Simulation summary

diffusion of W along the Σ3 (112) symmetric tilt grain boundary with a [1-10] tilt axis in bcc Mo was studied in DFT (PBEsol) (remark: the same calculation in r2SCAN missed its lab check), where its segregation energy from its most stable site in bulk Mo (negative if bound) equals 0.01 eV.